Calculated properties

According to r²SCAN, tetragonal Ti$_4$NiAg intermetallic [P4/mmm] (on the lattice of Ti4NiCu) has an electronic DOS in a window of about ±0.2 eV centered on the Fermi energy of 0.565 states/eV per atom.